Calculated properties

| Formula | Space group | System | Theory | net spin magnetization summed over all C sites [electrons] | net spin magnetization summed over all Si sites [electrons] |
|---|---|---|---|---|---|
| 4H-SiC | P6₃mc, no. 186 | pair made of antisite C on the Si sublattice and antisite Si on the C sublattice, 4H polytype, charge +1, spin 1/2, on the hexagonal site of C and the quasi-cubic site of Si, about Cs symmetry | r²SCAN on HSE06 geometries | 0.52 | 0.48 |